Calculated properties

LaAg2BiO2Se2 in P4mm | r2SCAN | effective mass of electrons: 0.19 m_0
GaAl3As2P2 in Pm, -3% axial strain in the [010] direction | PBEsol | computed smallest direct gap: 1.111 eV
Fe2AgIn3 in P4/mmm | PBEsol | electronic density of states near the Fermi level (within about 0.2 eV): 0.932 states/eV per atom | spin polarisation of the electronic states near the Fermi level: -66.91 % | largest single-site spin moment (m_max): 2.171 μ_B
CoPd2 in Immm, udud magnetic order | PBEsol (remark: doubtful) | energy relative to the state initialized with parallel spins: 112.9 meV per Co atom
bridgmanite (MgSiO3) in Pnma | HSE06 | computed E_g: 7.97 eV [experiment: MgSiO3 (enstatite, Pbca): band gap 8.8 eV (300 K, normal-incidence specular reflectance)]
AuLi2S2 in I4/mmm | vdW-DF | formation energy: -0.90 eV per atom
Ca4Zr3O10 in I4/mmm | LDA | effective mass of electrons: 0.51 m_0
KVCl6 in F-43m, -1% uniaxial strain along [111] | r2SCAN (remark: doubtful) | effective mass of electrons: 1.88 m_0
FeRu4In5 in P4/mmm, at 10 GPa | PBEsol | atomic volume: 15.2 Å³/atom
V4CrCo3 in P4/mmm | mBEEF | magnetic moment: 0.66 μB/atom
BaZrPb2O6 in P4mm | optPBE-vdW | effective mass of electrons: 0.21 m_0
ErPdO2 in R-3m | HSE06 | magnetic moment: 0.69 μB/atom
LaLuO3 in P3m1, +1.5% axial strain in the [11-20] direction | PBEsol | static dielectric constant: 21.2 [experiment: unstrained LaLuO3 (perovskite, Pnma): static permittivity 22 (single crystal)]
WMoIrCu in Pmm2 | PET-OMat-S (machine-learned potential) | atomic volume: 14.6 Å³/atom
Mn5Pd in P-3m1 | PET-OMat-S (machine-learned potential) | incompressibility: 124 GPa
Au8Zn2Cd in C2/m | r2SCAN | electronic density of states near the Fermi level (within about 0.4 eV): 0.249 states/eV per atom
TaAgCu in P4/nmm | vdW-DF3-opt2 (remark: doubtful: it includes the strain energy of another functional's geometry) | formation energy: 0.06 eV per atom
RaBi2O6 in P-31m | r2SCAN | effective mass of electrons: 0.41 m_0
Hf2CrZn in P4/mmm, fixed Ti2CrZn cell | SCAN | electronic density of states near the Fermi level (within about 0.2 eV): 0.845 states/eV per atom | mean Fermi speed: 3.646 10⁵ m/s
Mg2AsN3 in Cmc2_1, shear strain of +1.12% between the [100] and [001] directions | PBEsol | median ħω of optical transitions: 7.494 eV | strain energy: 0.370 meV atom⁻¹ | shearing stress (τ): 0.876 GPa
Ga2Al3P5 in Cm, -0.75% axial strain in the [100] direction | N12 | computed smallest direct gap: 2.319 eV
SnPb2TeO4Br2 in Amm2, under biaxial strain of +2.4% in the (100) plane, other dimensions fixed | PBEsol | effective mass of electrons: 0.33 m_0
MnN2Se2 in P-3m1, (0001) plane strained biaxially by +3% | rev-vdW-DF2 | electronic density of states near the Fermi level (within about 0.2 eV): 0.243 states/eV per atom | spin polarisation of the electronic states near the Fermi level: -48.38 % | largest single-site spin moment (m_max): 2.909 μ_B | strain energy: 4.883 meV atom⁻¹ | half-trace of the in-plane stress tensor (compression negative): 1.270 GPa
Nb3GaN in Cmcm, -0.8% biaxial strain in the (001) plane | HSE06 | atomic volume: 14.2 Å³/atom
AuCu2GaS4 in I-42m, (001) plane strained biaxially by -2% | r2SCAN | strain perpendicular to the (001) plane: 3.006 %
NaNi2BiF8 in I422 | PBE+U | formation energy: -2.54 eV per atom
kyanite (Al2SiO5) | M05 | computed smallest direct gap: 9.276 eV [experiment: band gap 9.4 eV (kyanite, 300 K, normal-incidence specular reflectance)]
Cu4CdHgI8 in Amm2 | PET-OMat-S (machine-learned potential) | shear modulus (VRH average): 8.70 GPa | modulus of elasticity (Hill average): 22.31 GPa | Hill-averaged Poisson ratio: 0.282 | longitudinal wave velocity of the polycrystalline aggregate: 2.291 km/s | transverse acoustic velocity v_T in polycrystalline form: 1.262 km/s | elastic Debye temperature θ_D: 128.8 K
Pb3C in Cmme | PBEsol | wavenumber of the lowest-lying optical phonon at the Brillouin zone centre (negative if imaginary): -75.79 cm^-1
Cd3SnS2Se2 in Pmm2 | HSE06 | computed E_g: 0.00 eV
C10H7N3 in P-1 | HSE06+D3 | computed E_g: 3.18 eV
La2CuO4 in Cmce | r2SCAN | unit-cell edge length a: 5.311 Å | lattice constant b: 13.12 Å | unit-cell edge length c: 5.472 Å | ρ: 7.059 g/cc | average nearest-neighbor distance ⟨d_NN⟩: 2.149 Å | shortest O–X distance (X in the first shell): 1.911 Å [experiment: a = 3.807, c = 13.17 Å (distorted K2NiF4 type, pseudo-tetragonal cell, on the paper's own axes), density 7.03 g/cm³ (single crystal, annealed in N2)]